Computed values

We ran rev-vdW-DF2 on surface-bound Al(N(CH₃)₂)Br on the (110) facet of Al₃Ta terminated by aluminum atoms and found that its shortest Al–Ta bond length between adsorbate and surface is 2.63 angstrom, its shortest aluminum-aluminum bond from adsorbate to surface is 2.76 angstrom, its shortest N–Al bond length between adsorbate and surface is 2.04 angstrom, its d_Al–Br of the adsorbed species is 2.33 angstrom, its d_Al–N of the adsorbed species is 1.95 angstrom and its d_C–N of the adsorbed species is 1.48 angstrom.